{"formula": "zincblende Sn0.5Si0.5", "case": "carriers: electrons", "xc": "PBEsol, with HSE06's band energies", "valley factor (electrons)": 12.1}
{"formula": "cubic intermetallic LiNbIrGa", "sg": "F-43m, #216", "case": "carriers: electrons", "xc": "PBEsol, with HSE06's band energies", "valley factor (electrons)": 3.0}